As measured, O2Si (hexagonal quartz-like) has a density of 2.65 g/cm³. As measured, O2Si (phase not stated) has a cohesive energy of 424 kcal/mol, or 6.13 eV per atom.
Q: What does r2SCAN give for O2Si (C2/m, monoclinic)?
A: The mass density is 1.76 g/cm^3, the ΔE vs. competing phases is 21 meV per atom and the cohesive energy of the solid is 6.45 eV/atom.

Task: estimate the HSE06 fit to orders, Monte Carlo result for OV (Pmmn, orthorhombic) (transition: Néel).
Answer: Néel temperature TN from a fit to HSE06 energies of magnetic orderings 728 K